## cubic TaCu2 in Fd-3m, no. 227, ε_biax = +0.8% in the (110) plane
DFT-r2SCAN results
V/N: 13.6 A^3/atom

## tetragonal YScRh2Te2 in P-4m2, no. 115
DFT-r2SCAN results
V/N: 21.8 A^3/atom